Mn2Pt3 in I4/mmm, #139
functional: PBEsol+DMFT
remark: not the ground state
largest long-lived d-shell local moment in the paramagnetic state: 3.956 μB
largest instantaneous d-shell magnetic moment: 4.060 μB

Al2Cr2C3 in C2/m, #12
functional: SevenNet-l3i5 (machine-learned potential)
remark: without LO-TO splitting
highest Γ-point phonon frequency: 707 cm^-1